Calculated properties

PBEsol+D3(BJ)+SOC gives KYSSe (R3m, no. 160) a lowest ω_opt(Γ) (< 0 if imaginary) of 116.5 1/cm.
PET-OMat-S (machine-learned potential) predicts that CuGaGe (F-43m) has a B0 of 78 GPa.